tetragonal Cs4RbCuO2Se (P4/mmm)
functional: r²SCAN+rVV10
shortest Cu–O bond length: 1.78 angstrom
shortest Rb–O bond length: 2.74 angstrom
shortest Cs–O bond length: 2.94 angstrom
shortest Cs–Se bond length: 3.76 angstrom

rhombohedral Sc2H4S (R-3m)
functional: DFT-r2SCAN
shortest Sc–H bond length: 1.99 angstrom
shortest Sc–S bond length: 2.67 angstrom

orthorhombic AlSnP14 (Pnma)
functional: DFT-r2SCAN
nearest-neighbour P–P distance: 2.20 angstrom
shortest Al–P bond length: 2.41 angstrom
shortest Sn–P bond length: 2.67 angstrom

hexagonal YNiSb (P6_3/mmc)
functional: DFT-r2SCAN
shortest Ni–Sb bond length: 2.48 angstrom
shortest Y–Ni bond length: 3.17 angstrom

Cs2FeAlSe4 (C2)
functional: r²SCAN+rVV10
shortest Al–Se bond length: 2.39 angstrom
shortest Fe–Se bond length: 2.40 angstrom
shortest Cs–Se bond length: 3.71 angstrom

orthorhombic YMg2Ir (Pnma)
functional: DFT-r2SCAN
shortest Mg–Ir bond length: 2.74 angstrom
shortest Y–Ir bond length: 2.85 angstrom

hexagonal Ce7Ni3 (P6_3mc)
functional: DFT-r2SCAN
shortest Ce–Ni bond length: 2.76 angstrom

tetragonal Sr8SbAs5 (I-4)
functional: r²SCAN+rVV10
shortest Sr–As bond length: 3.12 angstrom
shortest Sr–Sb bond length: 3.26 angstrom

trigonal LiBaCuF6 (P312)
functional: DFT-r2SCAN
shortest Cu–F bond length: 1.89 angstrom
shortest Li–F bond length: 2.02 angstrom
shortest Ba–F bond length: 2.60 angstrom

orthorhombic Y2Au3Ga5 (Cmc2_1)
functional: DFT-r2SCAN
shortest Au–Ga bond length: 2.56 angstrom
shortest Y–Au bond length: 2.93 angstrom
shortest Y–Ga bond length: 3.01 angstrom

tetragonal BaFeGaAl2 (P4/mmm)
functional: DFT-r2SCAN
shortest Fe–Al bond length: 2.36 angstrom
shortest Fe–Ga bond length: 2.37 angstrom
shortest Ba–Ga bond length: 3.34 angstrom

orthorhombic La3Y2Ag3 (Immm)
functional: DFT-r2SCAN
shortest Y–Ag bond length: 3.05 angstrom
shortest La–Ag bond length: 3.28 angstrom

hexagonal RbK4AuP2 (P6_3/mmc)
functional: r²SCAN+rVV10
shortest Au–P bond length: 2.39 angstrom
shortest K–P bond length: 3.17 angstrom
shortest Rb–Au bond length: 3.27 angstrom

monoclinic NaCuCoO4 (P2/m)
functional: r²SCAN+U
shortest Co–O bond length: 1.88 angstrom
shortest Cu–O bond length: 1.92 angstrom
shortest Na–O bond length: 2.36 angstrom

rhombohedral CsAg4Pb3Cl12 (R32)
functional: r²SCAN+rVV10
shortest Ag–Cl bond length: 2.43 angstrom
shortest Pb–Cl bond length: 2.78 angstrom
shortest Cs–Cl bond length: 3.47 angstrom

Ba2NiAuAs2 (P-6m2)
functional: r²SCAN+rVV10
shortest Au–As bond length: 2.51 angstrom
shortest Ni–As bond length: 2.51 angstrom
shortest Ba–Ni bond length: 3.36 angstrom